{"formula": "trigonal NiMgRb2H6", "sg": "P-3m1", "xc": "r²SCAN shifted to the HSE06 gap", "long-wavelength refractive index": 1.84, "electronic contribution to the dielectric constant": 3.39, "real part of the complex refractive index at 589 nm": 1.96, "long-wavelength birefringence": 0.180, "birefringence Δn at 589 nm": 0.271, "constringence": 6.7}
{"formula": "trigonal Ge2As2Te5", "sg": "P-3m1", "xc": "r²SCAN+rVV10 shifted to the HSE06 gap", "long-wavelength refractive index": 7.92, "electronic contribution to the dielectric constant": 62.8, "real part of the complex refractive index at 589 nm": 4.57, "long-wavelength birefringence": 0.734, "birefringence Δn at 589 nm": 0.288, "direct absorption edge (α = 1 μm⁻¹) [eV]": 0.62}
{"formula": "monoclinic SmNd2Cs3S6", "sg": "C2/m", "xc": "r²SCAN+rVV10 shifted to the HSE06 gap", "long-wavelength refractive index": 2.18, "electronic contribution to the dielectric constant": 4.75, "real part of the complex refractive index at 589 nm": 2.29, "long-wavelength birefringence": 0.075, "birefringence Δn at 589 nm": 0.096, "constringence": 14}
{"formula": "C16H14N4O5", "sg": "P-1", "xc": "r²SCAN+rVV10 shifted to the HSE06 gap", "long-wavelength refractive index": 1.83, "electronic contribution to the dielectric constant": 3.33, "real part of the complex refractive index at 589 nm": 1.90, "long-wavelength birefringence": 0.272, "birefringence Δn at 589 nm": 0.301, "constringence": 13}
{"formula": "monoclinic Na4Mn2P2O7F6", "sg": "P2/c", "xc": "r²SCAN+U shifted to the HSE06 gap", "long-wavelength refractive index": 1.56, "electronic contribution to the dielectric constant": 2.43, "real part of the complex refractive index at 589 nm": 1.58, "long-wavelength birefringence": 0.066, "birefringence Δn at 589 nm": 0.078, "constringence": 43}
{"formula": "tetragonal Ba2HI2Cl", "sg": "P-4m2", "xc": "r²SCAN+rVV10 shifted to the HSE06 gap", "long-wavelength refractive index": 1.98, "electronic contribution to the dielectric constant": 3.93, "real part of the complex refractive index at 589 nm": 2.04, "long-wavelength birefringence": 0.008, "birefringence Δn at 589 nm": 0.006, "constringence": 23}
{"formula": "monoclinic Sb3O2F5", "sg": "P2/c", "xc": "r²SCAN+rVV10 shifted to the HSE06 gap", "long-wavelength refractive index": 1.82, "electronic contribution to the dielectric constant": 3.30, "real part of the complex refractive index at 589 nm": 1.85, "long-wavelength birefringence": 0.068, "birefringence Δn at 589 nm": 0.075, "constringence": 31}
{"formula": "Rb2CoO3", "sg": "Cmce", "xc": "r²SCAN+U shifted to the HSE06 gap", "long-wavelength refractive index": 1.90, "electronic contribution to the dielectric constant": 3.61, "real part of the complex refractive index at 589 nm": 2.01, "long-wavelength birefringence": 0.045, "birefringence Δn at 589 nm": 0.052, "constringence": 8.7}